At the DFT (PBEsol) level, a (0001)-oriented surface of AuPt$_2$Te$_3$ in P-3m1 (thickness t = 5.1 Å) shows a vacuum work function of 5.00 eV. At the mBEEF level, a (001)-oriented surface of AlCoTi in Cmcm (thickness t = 6.0 Å) shows a vacuum work function of 4.27 eV. At the DFT (PBEsol) level, a thin film exposing the (001) face of TcSr$_2$O$_4$ (about 13 Å thick, with barium in place of the outermost strontium) shows a vacuum work function of 1.28 eV. According to DFT (PBEsol), a (11-20)-oriented surface of SnInY in P3m1 (thickness t = 11.4 Å) has a vacuum work function of 4.03 eV. According to mBEEF, a thin film exposing the (11-20) face of SnPdSe$_2$ (about 8 Å thick, orientation given in the ordered crystal's axes, with lead in place of the outermost tin) has a vacuum work function of 4.36 eV. According to HSE06 hybrid DFT, the (100) surface of ScCoC2 in P4/nmm (5.0 Å film) has a vacuum work function of 3.85 eV. At the DFT (PBEsol) level, the (110) surface of AuCu2Zn in Pmm2 (8.7 Å film) shows a vacuum work function of 4.97 eV. According to HSE06 hybrid DFT, a (11-20)-oriented surface of InMg$_2$N in R-3m (thickness t = 4.8 Å) has a vacuum work function of 4.09 eV.